Computed values

clean Ru(0001) vs. methylated amorphous SiO2 as a proxy for SiOCH, with Si-CH3 and OH densities of 2.8 and 1.4 nm⁻², initial uptake of (ethylcyclopentadienyl)(pyrrolyl)ruthenium after the inhibitor (dimethylamino)trimethylsilane (100 Pa; a layer with a one-molecule gap in each cell wherever it stays, which leaves SiOCH with none), precursor at 10 Pa | transition-state theory on rev-vdW-DF2//r2SCAN+rVV10 (no better than guessing on published processes) (remark: this method missed its lab check on sticking probabilities; first steps on ideal surfaces, not a film's selectivity; one patch of a glass that a learned potential made; the limits are for a further step that takes 1 s or no time; the slab may have a lower form; this approach missed its lab check on selectivity; uptake on Ru(0001) may be too high) | lower bound on log10 of the ratio of uptake rates, Ru(0001) to SiOCH, at 350 °C: 7.2 | upper bound on log10 of the uptake-rate ratio, Ru(0001) to SiOCH, at 350 °C: 9.0
SiMe4 adsorbed on a free sheet of graphene, coverage 0.77 per nm², intact | RPBE-D3//r2SCAN+rVV10 (remark: not checked against measurements) | adsorption energy E_ads (negative = exothermic): -0.36 eV
Co substituting for Si at the B20 CoSi(001)/O-terminated α-quartz SiO2(0001) coincidence interface, one antisite atom per 1.54 nm², matched at 8:7 surface cells, rotated by 0°, SiO2 strained by 2.9% and 1.8% | RPBE (remark: the same calculation in r2SCAN missed its lab check; an idealized interface, with no sites tried inside the SiO2; the partner has distorted; the host has moments that may be an artifact; the interface was relaxed in a higher electronic state; the conductor would break within itself first; the fracture surfaces are metastable; the bare oxygen-rich face may have a lower form) | Rice–Wang ΔW_sep per antisite atom, antisite on the CoSi fracture surface (negative = embrittling): -0.70 eV
hydroxylated (-111) surface of monoclinic ZrO2, with 4.5 bridging OH groups per nm², H2O adsorbed on a full inhibitor layer of acetic acid (bound by AcOH + OH* → C2H3O2* + H2O; 4.5 per nm²), 1.33 nm² cell, gas at 10 Pa | transition-state theory on optB88-vdW//r2SCAN+rVV10 (remark: r2SCAN+rVV10 missed its lab check on layers' densities and losses) | log10 θ_mol,eq (fractional, non-reactive) at 250 °C: -1.6
gas-phase dissociative ionization e⁻ + NiH(dmap) → NiH⁺ + dmap + 2 e⁻, dmap: 1-dimethylamino-2-propoxo | PBE0-D3(BJ)//ωB97X-D3(BJ) (remark: not checked against measurements) | thermochemical reaction threshold ΔE(0 K): 12.04 eV
the reaction CH3CH* → CH2CH* + H* on Pt(111) | rev-vdW-DF2 | breaking C-H bond distance at the TS: 1.54 Å | imaginary frequency of the transition state (magnitude, rigid slab): 761 cm-1 | transition-state net Bader charge of the adsorbate: 0.11 e | ZPE correction to Ea,fwd: -0.13 eV
Zr segregated at the Σ9 (221)[1-10] symmetric tilt grain boundary in fcc Cu, one solute atom per 0.77 nm² | r2SCAN (remark: only its sign was checked against measurements) | ΔW_sep per solute atom (Rice-Wang), solute at the most stable site of either fracture surface, negative for embrittlement: 0.27 eV | solute-induced change in work of separation, with the solute at its most stable site on either fracture surface: 0.06 J m-2
one I atom filling a single Mo vacancy 0.6 Å beneath the Si-terminated (110) facet of Mo3Si, I relaxes off the site | r2SCAN+rVV10 on rescaled rev-vdW-DF2 geometries (remark: the same calculation in rev-vdW-DF2 missed its lab check on pure metals; metastable, as the impurity lies lower away from the site) | I-for-Mo substitutional energy with μ(I) = E(HI, gas) − ½E(H2, gas) and μ(Mo) = E(solid Mo) per atom: 1.04 eV | segregation energy relative to the equivalent site 4.1 Å below the surface (negative if this site is favored): -4.57 eV
clean amorphous InGaZnO4, C atom (in C10H30N5Ta; bonded to 3 H and N; one of 10 alike) of reacted Ta(NMe2)5 (split into C8H24N4Ta (on Ga and O) and C2H6N (on Ga)), coverage 0.86 per nm² | r2SCAN on r2SCAN+rVV10 geometries (remark: one small patch, and a learned potential made the glass; other products may be lower) | ground-state Bader charge of C: 0.34 e | q_Bader(C) with the core hole (hole charge included): -0.74 e | adsorbate Bader electron gain in the core-hole state (overstates charge transfer): 0.11 | peak-to-peak variation of the initial-state carbon 1s shift among like atoms: 0.38 eV
a-SiO2 (4.1 Si-CH3/nm²), C atom (in a molecule with no bond to the surface; bonded to 3 H and O; one of 3 alike) of intact adsorbed Si(nPr)(OMe)3, coverage 0.69 per nm² | HSE06 ΔSCF on r2SCAN+rVV10 geometries (remark: not checked against measurements; one small patch, and a learned potential made the glass) | core-level C 1s binding-energy shift (relative to C bonded to 3 H and O in gaseous Si(nPr)(OMe)3): -0.67 eV
the gas-phase dissociative electron attachment e⁻ + Mg(iPr)Cl → MgCl + iPr⁻ | ωB97M-V//ωB97X-D3(BJ) (remark: not checked against measurements) | thermochemical reaction threshold ΔE(0 K): 2.53 eV
peracetic acid (PAA) oxidation of the Si–Si bond of the Si model cluster SiHF2–SiH3 in aqueous solution, 3 further explicit waters, etchant at 1 mol/L, multistep oxidation | PBE0-D3(BJ)/SMD//B3LYP-D4 (remark: this method missed its lab check; in ωB97M-V/SMD it lies below a neighboring minimum, so is no barrier from that side) | Gibbs free energy of the first transition state (Si-O bond formation and H transfer) relative to the separated reactants at 25 °C: 28.3 kJ/mol
anatase titania [I41/amd, #141], gadolinium incorporated on the titanium sublattice, with the pure elements as reservoirs | rev-vdW-DF2 with HSE06 band edges (remark: the guest's 4f shell is frozen; not checked against measurements) | formation energy ΔEf with the Fermi level at the center of the bandgap: 2.07 eV | favored charge state for the Fermi level at the gap center: -1 e
MgF2(110) slab, reaction Mg* + 2 F* + 2 Hhfac(g) → Mg vacancy + Mg(hfac)2(g) + 2 HF(g) at a top Mg atom (originally bonded to 5 F), 1.58 nm² cell | RPBE//r2SCAN+rVV10 (remark: r2SCAN+rVV10 missed its lab check on which materials etch) | overall reaction energy, normalised to the number of atoms removed: 2.89 eV
near-interface Si dangling bond backed by three O, SiO2 on Si0.75Ge0.25(001) strained to Si, 3.6 Å into the amorphous SiO2 from interface 2, total charge 0, reaction: Si-H + HF → Si-F + H2 | r2SCAN+rVV10 (remark: one path at one site in one model; the products have a lower arrangement; not checked against measurements) | E_final − [E(isolated neutral passivated site) + E(HF, gas)]: -1.54 eV
atomic Si adsorbed on Ni/Si-terminated NiSi(111) precovered with 7.8 O per nm², 1.16 nm² cell | rev-vdW-DF2 (remark: the surface itself rearranges; the layer rearranges into a lower form than its reference; the layer has a lower arrangement that the search missed; the search may have missed a lower arrangement of the layer) | net atoms-in-molecules (AIM) charge of the adsorbate: 0.19 e | ΔΦ (after minus before adsorption): -0.09 eV | highest-frequency harmonic mode of the adsorbate: 356 cm-1